crystal, functional, remark, result
1L GeS supported on NbSe2, r²SCAN+rVV10, -, work of adhesion W_adh for rigid separation 0.327 J m-2; sheet-to-surface distance 3.17 Å; WF of the contact 5.748 eV; vacuum level change (sheet-covered minus bare surface) -0.420 eV
hexagonal WN(0001) on orthorhombic GeS(100), r²SCAN+rVV10, -, shortest film–substrate distance 2.31 Å; interface dipole 0.94 eV
cubic ZrO2(110) on X1-La2SiO5(10-1), r²SCAN+rVV10, -, ideal work of separation 1.93 J m-2; shortest film–substrate distance 2.03 Å; interface dipole -0.29 eV
LaLuO3/Ba0.5Pb0.5HfO3 on Ba0.5Pb0.5HfO3(001), a dielectric-dependent hybrid + SOC, this method failed a lab check: barrier for electrons, conduction-band offset (Ba0.5Pb0.5HfO3 minus LaLuO3) -2.093 eV
Im-3m W(110) on R-3m CdCN2(01-12), r²SCAN+rVV10, -, shortest film–substrate distance 2.08 Å; interface dipole 2.00 eV
triclinic Te3SeO8(001) on wurtz-stannite Cu2CdSiS4(010), r²SCAN+rVV10, -, ideal work of separation 0.33 J m-2; shortest film–substrate distance 2.20 Å; interface dipole -0.76 eV
L21 Co2FeAl(110) on tetragonal AlInP2(100) [zincblende (110)], r²SCAN+rVV10, this method failed a lab check: work of separation, ideal work of separation 2.59 J m-2
"β-(Al0.75Ga0.25)2O3/β-Ga2O3 interface, pseudomorphic on β-Al0.75Ga1.25O3(010)", a dielectric-dependent hybrid + SOC, this method failed a lab check: barrier for holes, valence-band offset (β-(Al0.75Ga0.25)2O3 minus β-Ga2O3) -0.138 eV
PtCoO2(11−20)–Au(001) interface, r²SCAN+rVV10, -, "ideal work of separation 1.86 J m-2; min(W_sep, 2γ_metal) 1.86 J m-2; contact angle θ 70 °; separation between the metal and substrate slabs 2.15 Å"
"P63mc InN(10-10) on Fd-3m C(100), fit 3", r²SCAN+rVV10, -, work of separation W_sep 2.14 J m-2; shortest cross-interface distance d_min 1.29 Å; interface dipole -0.68 eV
Ga2AsSb(001) covered by Zr2Ga, r2SCAN, -, energy per unit interface area 0.04 J m-2
"In0.1875Ga0.8125As0.625Sb0.375/In0.375Ga0.625P0.375Sb0.625 interface, pseudomorphic on In0.75Ga0.25As(001)", HSE06 + SOC, -, valence-band offset (In0.1875Ga0.8125As0.625Sb0.375 minus In0.375Ga0.625P0.375Sb0.625) -0.029 eV; computed energy gap of In0.1875Ga0.8125As0.625Sb0.375 0.406 eV